First-principles data

Task: estimate the r²SCAN+rVV10 result for one H2O molecule in amorphous C96H54 (a-C:H, [H] = 36 at.%) (at one cell's bottleneck, in a ring of 26 C atoms, centred 1.39 Å from the nearest atom of the undisturbed glass, closest contact H to H 1.83 Å, at the transition state) (remark: the glass is a bond-switching model; for the intact gas, which may also react with the glass).
Answer: 7th highest harmonic eigenfrequency of the guest with the glass immobilised 320 1/cm and 8th highest harmonic eigenfrequency of the guest with the glass immobilised 260 1/cm

Q: What does r²SCAN give for a hafnium vacancy defect complexed with fluorine on the oxygen site in monoclinic hafnium oxide (P2_1/c, #14) (q = -3, 3-fold coordinated O site, host O–Hf bond lengths 2.04–2.14 Å)?
A: The net Bader charge of one oxygen atom located 3.1 Å from the centre of the defect is -1.30 e, the net Bader charge of one hafnium atom located 3.2 Å from the centre of the defect is 2.61 e, the mean Bader charge per atom for 2 O atoms lying 3.3 Å from the defect center is -1.36 e, the net Bader charge of one hafnium atom located 3.4 Å from the centre of the defect is 2.61 e, the mean Bader charge per atom for 3 O atoms lying 3.5 Å from the defect center is -1.29 e and the net Bader charge of one oxygen atom located 3.6 Å from the centre of the defect is -1.36 e.

Task: estimate the r²SCAN+rVV10 result for an unsupported (100) nanosheet comprising 8 cationic layers of t-Hf0.5Zr0.5O2 (P42/nmc) (orientation referred to a 3.6 Å × 3.6 Å × 5.2 Å cell, cation planes alternately Hf and Zr, 2 surface O per 37 Å² on each face replaced with 2 F apiece) (remark: the same calculation in HSE06 missed its lab check; it may have no barrier to the lower form; only metastable; the k-mesh can miss a band edge).
Answer: ionization energy (IE) from the bulk VBM to the mean vacuum level of the two faces 9.91 eV

Task: estimate the r²SCAN + SOC + Boltzmann transport with a constant relaxation time result for LiMgAuSn (F-43m) (r2SCAN structure) (remark: the same calculation in r2SCAN missed its lab check on Hall coefficients for a constant mean free path; the lattice has imaginary phonons at 295 K in one or more functionals).
Answer: low-field Hall coefficient R_0 at T = 295 K 10.2 ×10⁻¹⁰ m³/C

Q: What does r²SCAN give for an O atom (bonded to 3 In; 3.59 Å from the defect) at an O vacancy (charge 0; the missing O was bonded to 3 In; nearest metals In at 1.3 Å, In at 1.9 Å, In at 2.5 Å, In at 3.6 Å and In at 3.6 Å) in a-InGaZnO (In:Ga:Zn = 10:1:1) (remark: such values missed their lab check; a learned potential made the glass; includes a lasting rearrangement of the glass)?
A: The ¹⁷O quadrupole coupling constant (C_Q) is 4.76 MHz and the EFG asymmetry parameter η is 0.70.

Q: What does binary-encounter-Bethe (BEB) theory on Hartree-Fock orbitals with an ωB97M-V threshold give for gaseous CuMe2 (name: dimethylcopper) (remark: not checked against measurements; its ionization threshold is unsure; Hartree-Fock's electronic state may differ from DFT's)?
A: The k_iz (Maxwellian, T_e = 2 eV) is 2.9e-16 m³/s, the k_iz (Maxwellian, T_e = 3 eV) is 2.1e-15 m³/s, the k_iz (Maxwellian, T_e = 5 eV) is 1.3e-14 m³/s and the k_iz (Maxwellian, T_e = 10 eV) is 6.5e-14 m³/s.

Q: What does transition-state theory on rev-vdW-DF2//r²SCAN+rVV10 give for the reaction O-H* + AsH3 → O-AsH2* + H2 on methylated amorphous SiO2 (a model of SiOCH), with 2.8 Si-CH3 and 1.4 OH per nm² (1.45 nm² cell, gas at 10 Pa) (remark: this method missed its lab check on sticking probabilities; one patch of a glass that a learned potential made; the slab may have a lower form)?
A: The activation energy for reaction out of the adsorbed state from the Arrhenius equation at 250 °C is 2.37 eV, the common logarithm of the forward reaction rate coefficient (per second, from the adsorbed state) at 250 °C is -11.8, the base-10 logarithm of the reverse rate coefficient in s⁻¹ at 250 °C is -8.4 and the log10 of the reaction probability at 250 °C is -23.9.

Q: What does r²SCAN+rVV10 give for wurtzite ZnO with Ti on 4.17% of the cation sites and compensating vacancies on 4.17% of the cation sites (stress-free, one quasi-random Zn44Ti2O48 cell)?
A: The effective coordination of Zn atoms is 4.0, the average length of bonds to Zn is 1.964 Å, the effective coordination of Ti atoms is 3.8, the average length of bonds to Ti is 1.824 Å, the effective coordination of O atoms is 3.8 and the average length of bonds to O is 1.954 Å.

Task: estimate the r²SCAN+rVV10 result for Zn-Ti codoped zincblende AlN with 4.17% and 4.17% of the cations replaced, respectively (zero stress, one Al44Zn2Ti2N48 special quasirandom structure (SQS)).
Answer: volume per cation site 21.06 Å³

Task: estimate the CCSD(T)//ωB97X-D3(BJ) result for the gas-phase reaction H2O + SiH(OSiH3)3 → H2 + Si(OH)(OSiH3)3 (second reactant: a molecular model of a hydride; surface modeled: silica) (remark: not checked against measurements).
Answer: molar reaction enthalpy Δ_rH at T = 298 K -107.9 kJ/mol

Q: What does ωB97X-D3(BJ) give for gaseous WOCl4(PMe3) (name: tetrachlorooxo(trimethylphosphine)tungsten)?
A: The Hirshfeld charge q(W) is 0.55 e, the Hirshfeld charge q(O) is -0.26 e, the lowest net atomic charge on Cl from Hirshfeld population analysis is -0.28 e, the most positive Cl net atomic charge by Hirshfeld partitioning is -0.11 e and the Hirshfeld charge on the trimethylphosphine ligand is 0.37 e.

Q: What does r²SCAN on r²SCAN+rVV10 geometries give for a surface Co atom (bonded to 9 Co, and to 2 C of the adsorbate; 0.1 Å above the adsorbate-free surface's top heavy atom) beside intact adsorbed hexafluorobutadiene on bare Co(0001) slab (adsorbed at an areal density of 1.19/nm²)?
A: The Bader effective charge of cobalt in the ground state is 0.02 e, the final-state partial charge on Co from Bader analysis, including the charge of the core hole is -0.04 e, the ground-state μ_spin(Co) is 1.12 μB and the local spin magnetic moment on Co in the core-hole state is 0.19 μB.

Q: What does transition-state theory on HSE06-D3(BJ)//r²SCAN+rVV10 give for the reaction N-H* + GaMe3 → N-GaMe2* + CH4 (first ligand exchange) on NH2/H-terminated AlN(10-10) (one NH2 per surface Al, one H per surface N) (calculated in a cell of 0.93 square nanometers) (remark: r2SCAN+rVV10 missed its lab check on barriers)?
A: The log10(k/s⁻¹) from the adsorbed state at 100 °C is -5.0, the log10(k/s⁻¹) from the adsorbed state at 200 °C is -1.2, the log10(k/s⁻¹) from the adsorbed state at 300 °C is 1.3 and the log10(k/s⁻¹) from the adsorbed state at 400 °C is 3.0.

Task: estimate the transition-state theory on CCSD(T)//PBE0-D3(BJ) result for the gas-phase reaction B(OiPr)3 → BH(OiPr)2 + Me2CO (remark: not checked against measurements).
Answer: log10(k∞/s⁻¹) at 200 °C -17.4, log10(k∞/s⁻¹) at 300 °C -11.9 and log10(k∞/s⁻¹) at 400 °C -8.0

Q: What does r²SCAN give for an O atom (bonded to 1 In and 2 Ga; 3.30 Å from the defect) at an O vacancy holding two H (charge +2; as one H on metal and a hydroxyl; the missing O was bonded to 2 In and 2 Ga; nearest metals Ga at 1.8 Å, In at 2.0 Å, Ga at 2.4 Å, In at 2.6 Å and In at 3.7 Å) in amorphous InGaZnO4 (cooled at 270 K/ps) (remark: not checked against measurements; a learned potential made the glass; without the cell's charged background, about 0.2 eV higher per unit of positive charge; with the core hole its sign may differ)?
A: The initial-state contribution to the O 1s binding energy shift from the average over O atoms in the defect-free film is 0.21 eV and the initial-state ΔBE(O 1s) vs. the same atom without the defect is 0.09 eV.

Q: What does scalar-relativistic PBE0 give for a pair of neutral Xe and Lu atoms in vacuum (lowest potential curve found, separated-atom asymptote set to zero) (remark: not checked against measurements)?
A: The pair interaction energy at an interatomic distance of 2.6 Å is 1.236 eV, the pair interaction energy at an interatomic distance of 2.8 Å is 0.660 eV, the pair interaction energy at an interatomic distance of 3 Å is 0.357 eV, the pair interaction energy at an interatomic distance of 3.25 Å is 0.165 eV, the pair interaction energy at an interatomic distance of 3.5 Å is 0.070 eV and the pair interaction energy at an interatomic distance of 3.75 Å is 0.023 eV.

Q: What does r²SCAN+rVV10//rev-vdW-DF2 give for the surface reaction HF_ad → F_ad + H_ad on Mo(110) in the presence of 11.6 preadsorbed C per nm² (1.12 nm² of surface per periodic cell) (remark: the same calculation in rev-vdW-DF2 missed its lab check on clean surfaces' barriers; the layer has a lower arrangement that the search missed; the surface itself rearranges; counts from the reactant's rearranged layer; the search may have missed a lower arrangement of the layer; may include a further rebuilding of the surface; any barrier to entering the layer is left out)?
A: The transition-state energy referenced to the vapour-phase reactant is -0.19 eV.

Q: What does ωB97X-D3(BJ) give for the reactant complex (RC) for Si(CH3)3(OCH3) + Si(O)(OSiH3)3 → Si(CH3)3(OCH2) + Si(OH)(OSiH3)3 in the gas phase (doublet; second reactant: a molecular model of a non-bridging oxygen, which is an Si-O radical; surface modeled: silica)?
A: The d(C–H) for the bond broken by the reaction is 1.10 Å, the Mayer bond order for the carbon–hydrogen bond that undergoes cleavage in the reaction is 0.96, the O–H distance (bond formed in the reaction) is 2.99 Å and the Mayer bond index of the O-H bond that the reaction creates is 0.00.

Task: estimate the r²SCAN+rVV10 result for a free-standing (101) film of 6 cation layers cut from rutile (P42/mnm) GeO2 (2×1 cell, with 5 H2O taken up on each face per 46 Å² cell) (remark: not checked against measurements; some molecules are loosely bound and turn easily; sensitive to the arrangement of H).
Answer: magnitude of the vacuum-level offset between the two faces 0.00 eV and ionisation energy minus that of the adsorbate-free film (taken from the bulk valence band edge, mean of both sides) -0.80 eV

Q: What does rev-vdW-DF2 give for the reaction NH3* + F* → NH2* + HF* on Rh(111) precovered with 6.0 N per nm² (1.01 nm² of surface per periodic cell) (remark: this method missed its lab check on clean surfaces' barriers; the layer rearranges into a lower form than its reference; the layer has a lower arrangement that the search missed)?
A: The reverse barrier referenced to the products adsorbed separately is 0.42 eV.

Task: estimate the r²SCAN result for an In atom (bonded to 6 O; 3.43 Å from the defect) at interstitial H (charge -1; as H on metal; nearest metals Zn at 1.7 Å, In at 2.0 Å, In at 2.6 Å, Zn at 3.0 Å and Ga at 3.1 Å) in a-InGaZnO (In:Ga:Zn = 1:2:1) (remark: not checked against measurements; a learned potential made the glass; usually not the lowest form at this charge; without the cell's charged background, about 0.2 eV higher per unit of positive charge; with the core hole its sign may differ).
Answer: initial-state contribution to the In 1s binding energy shift from the average over In atoms in the defect-free film -0.14 eV and initial-state ΔBE(In 1s) vs. the same atom without the defect -0.43 eV

Q: What does HSE06-D3(BJ)//r²SCAN+rVV10 give for the reaction O-H* + HfCl4 → O-HfCl3* + HCl at a full inhibitor layer of acetic acid (bound by AcOH + OH* → C2H3O2* + H2O; 3.4 per nm²) on amorphous WO3 with 4.1 OH per nm² (a model of tungsten's native oxide) (1.46 nm² cell) (remark: not checked against measurements; from a constrained structure, not a true saddle; one patch of a glass that a learned potential made)?
A: The TS energy relative to separated reactants is 0.30 eV, the activation barrier from the adsorbed state is 1.76 eV and the change in transition-state energy due to the inhibitor (inhibited − uninhibited, most favorable site on each) is 1.16 eV.

Task: estimate the LC-ωPBE-D3(BJ)/SMD//B3LYP-D4 with no outer waters result for the aqueous conversion of [Co(SO4)(H2O)5] (octahedral, quartet, ligand bound by 1 sulfuryl O) to [Co(SO4)(H2O)4] (octahedral, quartet, ligand bound by 2 sulfuryl O) (balanced by liquid water; ligand, in any protonation state: sulfate) (remark: not checked against measurements).
Answer: ΔG⦵ at 25 °C 5.5 kJ/mol

Q: What does optB88-vdW//rev-vdW-DF2 give for the reaction Al(CH3)2* + CuI* → Al(CH3)2I* + Cu* on Cu(111) (remark: this method puts whole depositions too far uphill)?
A: The ΔE_r (each adsorbed species calculated separately) is -0.08 eV.